Calculated properties

We ran r²SCAN, at 0 K, by one route on WNbKO6 in Ima2 and found that its spontaneous polarization is 52.1 μC/cm2. We ran r²SCAN+rVV10, at 0 K, by one route on Mn9Zn3O16 in P-4m2 and found that its spontaneous polarization is 0 μC/cm2.